DFT results

When the (001) Mg₅In₆Al surface (space group Immm) (20.4 Å slab) is calculated with r²SCAN, the mean distance to the nearest neighbour is 3.111 Å, the distance between the film's outermost nuclei is 18.21 Å and the shortest distance between two atoms is 3.066 Å.
We ran r²SCAN on the (100) LaFeCN surface (space group P4/nmm) (3.6 Å slab) and found that its mean distance to the nearest neighbour is 1.772 Å, its distance between the film's outermost nuclei is 2.072 Å and its shortest distance between two atoms is 1.402 Å.
When the (110) HfCrFeAl surface (space group F-43m) (4.3 Å slab) is calculated with PBEsol, the mean distance to the nearest neighbour is 2.452 Å, the distance between the film's outermost nuclei is 2.539 Å and the shortest distance between two atoms is 2.378 Å.
When the (10-11) IrRh₂In₄ surface (space group R-3m) (7.7 Å slab) is calculated with r²SCAN, the mean distance to the nearest neighbour is 2.650 Å, the distance between the film's outermost nuclei is 6.704 Å and the shortest distance between two atoms is 2.621 Å.
We ran PBEsol on the (001) ScNbP surface (space group Pnma) (12.3 Å slab) and found that its mean distance to the nearest neighbour is 2.560 Å, its distance between the film's outermost nuclei is 10.64 Å and its shortest distance between two atoms is 2.471 Å.
When the (001) Hf₄VC₅ surface (space group I4/mmm) (11.2 Å slab) is calculated with r²SCAN, the mean distance to the nearest neighbour is 2.202 Å, the distance between the film's outermost nuclei is 9.029 Å and the shortest distance between two atoms is 2.156 Å.
When the (11-20) NiCu₅ surface (space group P-3m1) (5.0 Å slab) is calculated with r²SCAN, the mean distance to the nearest neighbour is 2.419 Å, the distance between the film's outermost nuclei is 3.615 Å and the shortest distance between two atoms is 2.339 Å.
We ran r²SCAN on the (100) MoPd₇ surface (space group I4/mmm) (3.9 Å slab) and found that its mean distance to the nearest neighbour is 2.559 Å, its distance between the film's outermost nuclei is 3.214 Å and its shortest distance between two atoms is 2.429 Å.
When the (110) surface of NbFe2In (space group Fm-3m) (6.4 Å film) is calculated with r²SCAN, the mean distance to the nearest neighbour is 2.613 Å, the distance between the film's outermost nuclei is 4.988 Å and the shortest distance between two atoms is 2.582 Å.
When the (0001) Ti₆Ta₂Mo surface (space group P-3) (8.4 Å slab) is calculated with PBEsol (remark: doubtful: the cells may differ in a second way, such as a distortion that only some of them made, so their differences needn't come from the stated change), the mean distance to the nearest neighbour is 2.613 Å and the shortest distance between two atoms is 2.581 Å.
When the (100) URh₂Ge₂ surface (space group P4/nmm) (6.2 Å slab) is calculated with PBEsol (remark: not the ground state), the mean distance to the nearest neighbour is 2.495 Å.
We ran PBEsol on the (010) Sr₂UCu₂S₅ surface (space group C2/m) (5.9 Å slab) and found that its mean distance to the nearest neighbour is 2.415 Å, its distance between the film's outermost nuclei is 4.376 Å and its shortest distance between two atoms is 2.143 Å.